At the GLLB-SC level, Cd8 Mg2 S6 Se3 Te1 in No. 6 (P = 6 GPa) shows a hole mass (harmonic mean over directions) of 0.552 m_e.
At the HISS level, C<sub>5</sub>H<sub>5</sub>BrClN in No. 29 (P = 2 GPa) (remark: doubtful) shows a hole mass (harmonic mean over directions) of 3.373 m_e.
At the SOGGA11 level, K2NiF4-type Sr<sub>2</sub>TiO<sub>4</sub> ([110], [001] shear strain component = +4.5%) (remark: doubtful) shows a hole mass (harmonic mean over directions) of 1.836 m_e.
According to DFT-PBEsol, YScCu2O2Se2 in P4mm has a hole mass (harmonic mean over directions) of 0.512 m_e.
At the r2SCAN+D3(BJ) level, Bi2 Cl1 I1 Te2 in No. 156 shows a hole mass (harmonic mean over directions) of 1.086 m_e.
According to DFT-PBEsol, F1 Se1 Y1 in No. 12 has a hole mass (harmonic mean over directions) of 0.806 m_e.
At the r2SCAN+D3(BJ) level, C8 O4 Te2 in No. 58 shows a hole mass (harmonic mean over directions) of 0.650 m_e.
At the r2SCAN+D3(BJ) level, C1 Ca1 F1 O3 Rb1 in No. 187 (remark: doubtful) shows a hole mass (harmonic mean over directions) of 1.608 m_e.
According to DFT (LDA), CF5NS2 in P-1 (+2% biaxial strain in the (100) plane, other dimensions held) (remark: doubtful) has a hole mass (harmonic mean over directions) of 7.716 m_e.
According to DFT-PBEsol, PbZn3Te4 in R3m has a hole mass (harmonic mean over directions) of 0.412 m_e.
According to DFT (LDA), Cl1 N3 Pb1 in No. 11 (remark: doubtful) has a hole mass (harmonic mean over directions) of 0.851 m_e.
According to GLLB-SC, wurtzite MgSe has a hole mass (harmonic mean over directions) of 0.695 m_e.
At the r2SCAN+D3(BJ) level, Mg8 Se1 Te7 in No. 42 (under biaxial strain of +0.75% in the (100) plane) shows a hole mass (harmonic mean over directions) of 0.738 m_e.
At the LAK level, Ga8AsP3Sb4 in C2 shows a hole mass (harmonic mean over directions) of 0.180 m_e.
At the r2SCAN+D3(BJ) level, H3 Li1 O2 in No. 12 (under biaxial strain of +0.75% in the (001) plane) (remark: doubtful) shows a hole mass (harmonic mean over directions) of 3.237 m_e.
At the AK13 level, Mg2 N4 Si1 Sn1 in No. 40 shows a hole mass (harmonic mean over directions) of 1.692 m_e.